Calculated properties

PBEsol predicts that the (11-20) surface of hexagonal AuInBi intermetallic in P6_3mc (9.0 Å thick) has a DOS near EF (about ±0.2 eV) of 0.364 states/eV per atom.
LAK gives cubic B4As3P in P-43m a hole effective mass mh* harmonically averaged over directions of 0.241 m_0, a median optical excitation energy of 6.317 eV and an alloy formation enthalpy from the F-43m parent compounds BP and BAs of 14.43 meV atom⁻¹.
rVV10 gives Hf-site Lu (site 2 of 4) in trigonal ordered HfS0.75SeTe0.25 in P3m1 (1/12 substitution) a substitutional energy of -0.10 eV.
HSE06+D3(BJ) gives monoclinic Li2IrI2Br4 in C2/m (remark: doubtful: a missing or small moment may come from starting with too little spin, or none) a computed energy band gap of 0.00 eV.
MS-B86bl gives neutral Cu at an interstitial site in orthorhombic ordered PbS0.25Se0.75 in Pmm2 (32-atom supercell, elemental reference states) (remark: doubtful: it includes the strain energy of another functional's geometry) a defect formation energy of 1.29 eV.
LDA predicts that CsZnInP2 in C2/m has a computed energy band gap of 0.66 eV.
HSE06 gives monoclinic rubidium lithium thorium oxide (Rb2Li2ThO4) in C2/m a computed widest gap in the density of states around EF of 5.118 eV and a computed energy gap between occupied and unoccupied states of 5.118 eV.
PBEsol predicts that Ru4Co3Au2 in Fmm2 (remark: not the ground state) has an avg. distance from Co to its 12 NNs of 2.648 Å.
PBEsol+DMFT predicts that cubic Ta3Mo intermetallic in Fm-3m has a largest local d moment surviving at long times in the paramagnet of 0.086 μ_B, a maximum instantaneous local moment of a d shell of 1.747 μ_B and a quasiparticle mass enhancement 1/Z of 1.024.
r²SCAN predicts that the neutral Te vacancy (4-fold site) in monoclinic potassium telluride (K2Te5) in C2/m (supercell of 28 atoms, under potassium-rich conditions) (remark: doubtful) has a defect formation energy of 0.31 eV.
PET-OMAD-S (machine-learned potential) gives Cu3Au-type Mg3In a VRH shear modulus G of 17.82 GPa, a polycrystalline Young's modulus (Hill) of 46.24 GPa, a C11 of 60.52 GPa, a C12 of 26.87 GPa, a C44 of 18.51 GPa and a VRH Poisson's ratio of 0.298.
r²SCAN gives Ti3Ni4Ge4 in Immm a volume of 13.7 Å^3/atom.
PBEsol gives tetragonal ordered Mg2.5Zn0.5Ga2 in P4/mmm (remark: without LO-TO splitting) an ω_max(Γ) of 228 cm-1.
r2SCAN+rVV10 predicts that the (11-20) epsilon-nickel nitride surface (4.5 Å thick) (remark: doubtful: it includes the strain energy of another functional's geometry) has a surface formation energy of 2.34 J m-2.
HSEsol gives cubic Ni4CuIn intermetallic in F-43m (remark: not the ground state; doubtful) a DOS near EF (about ±0.4 eV) of 0.594 states/eV per atom.
HSE06 gives hexagonal lanthanum cobalt copper carbide (LaCo3CuC) in P6/mmm a DOS near EF (about ±0.4 eV) of 0.347 states/eV per atom.